PdCo₃C [Pm-3m]
functional: HISS
lowest optical-branch frequency at the BZ center (negative for an imaginary mode): 160.8 cm⁻¹

Ga₂TeSe [P4mm]
functional: PBEsol
lowest optical-branch frequency at the BZ center (negative for an imaginary mode): 45.68 cm⁻¹
phonon contribution to the basal-plane electrical resistivity at 300 K: 22.80 micro-ohm cm
phonon-limited electrical resistivity ρc at 300 K: 59.09 micro-ohm cm
electron-phonon coupling constant λ: 0.970
electronic mean free path ℓ at 300 K: 4.543 nm

Al₂GaB₂Sb₅ [R3m]
functional: r2SCAN
lowest optical-branch frequency at the BZ center (negative for an imaginary mode): 40.00 cm⁻¹

CdMnSe2 [Pmm2]
functional: MACE-MPA-0 (machine-learned potential)
remark: not the ground state
compression modulus: 42 GPa

Sn₂LiNaBr₆ [R3]
functional: r2SCAN
lowest optical-branch frequency at the BZ center (negative for an imaginary mode): 36.02 cm⁻¹
orientationally averaged electronic relative permittivity εr,∞: 3.826
n_avg (long-wavelength limit, mean over directions): 1.956

RbCsSbF₅ [Amm2], +0.8% biaxial strain in the (100) plane
functional: DSH
calculated smallest direct gap: 8.631 eV

GaIn₄As₅ [Imm2]
functional: PBEsol
Hill shear modulus: 28.81 GPa
VRH Young's modulus: 74.08 GPa
Hill-averaged Poisson ratio: 0.286
Vickers hardness predicted by an empirical model: 4.350 GPa
longitudinal wave speed cL in a polycrystal: 4.159 km/s
shear sound speed (polycrystalline): 2.278 km/s

Cd4Zn2S3Se3 [P3m1]
functional: LDA
lowest optical-branch frequency at the BZ center (negative for an imaginary mode): 22.47 cm⁻¹

InV₄MgN₂ [P-6m2]
functional: r²SCAN+SOC
calculated electronic band gap: 0.00 eV

AlIn₃Se₆ [Cm]
functional: LDA
remark: doubtful: the gap is so narrow that the bands may be inverted
hole effective mass (harmonic mean over directions): 0.820 m_e

B5N2SbPAs [Cm]
functional: GFN1-xTB (tight binding)
average volume per atom: 10.4 A^3/atom

SnSiGe2 [Pmc21]
functional: HISS
calculated smallest direct gap: 0.657 eV